{"formula": "RbCrSnSe4", "sg": "Pm", "case": "neutral V_{Se} (site 3 of 4), 28-atom supercell", "xc": "r2SCAN+rVV10", "net spin magnetic moment per cell [μ_B]": 12, "maximum local spin moment [μ_B]": 3.097}
{"formula": "ScCr3W2", "sg": "Cm", "xc": "HSE06 hybrid DFT", "DOS near EF (about ±0.4 eV) [states/eV per atom]": 0.614, "ΔE_mix vs. C2/m ScCr5 and C2/m ScW5 [meV atom⁻¹]": 30.21}
{"formula": "beta1-K2UF6", "case": "neutral H_{i}, 27-site supercell, all Δμ = 0 relative to the elemental phases", "xc": "SevenNet-l3i5+D3(BJ) (machine-learned potential)", "ΔEf [eV]": 1.2}
{"formula": "Sr2RhPt3Si4", "sg": "P-4m2", "case": "neutral Pt_{i}, 30-atom supercell", "xc": "r2SCAN+SOC", "DOS near EF (about ±0.4 eV) [states/eV per atom]": 0.428}
{"formula": "In5GaP3Sb3", "sg": "P3m1", "case": "Se_{Sb} (site 1 of 3), 1/9 substitution", "xc": "r2SCAN meta-GGA", "remark": "doubtful", "substitution energy [eV]": -0.6}
{"formula": "CoPd2", "sg": "I4/mmm", "case": "(001) surface plane, 5.5 Å thick film", "xc": "HSE06 hybrid DFT", "magnetic moment per atom [μB/atom]": 1.0}
{"formula": "Mg3TaPd4", "sg": "P4/mmm", "case": "(110) surface plane, 4.1 Å thick film", "xc": "HSE12s", "work function φ [eV]": 3.9}
{"formula": "U2Co2In", "sg": "P4/mbm", "case": "Zr substituting for U, 1 in 12", "xc": "PET-MAD-S 1.6 (machine-learned potential)", "substitution energy [eV]": -2.0}
{"formula": "SO3", "sg": "P2_1/c", "case": "Br_{O} (site 1 of 3), 1/24 substitution", "xc": "HSE06+D3(BJ)", "remark": "doubtful", "computed max. energy gap near EF [eV]": 2.341}
{"formula": "NaTlCdTe2", "sg": "C2/m", "case": "Bi_{Cd}, 1/6 substitution", "xc": "MACE-MPA-0 (machine-learned potential)", "substitution energy [eV]": 0.8}
{"formula": "TaNb2VS10", "sg": "Pm", "xc": "PET-MAD-S 1.6+D3(BJ) (machine-learned potential)", "remark": "doubtful: the cell and its end members may not have kept one structure", "ΔE_mix vs. Pm Nb3VS10 and Pm Ta3VS10 [meV atom⁻¹]": 1.012}
{"formula": "Cd7Se6Te", "sg": "R3m", "xc": "HSE06 hybrid DFT", "computed max. energy gap near EF [eV]": 0.817, "computed energy separation between the highest filled and lowest empty states [eV]": 0.817}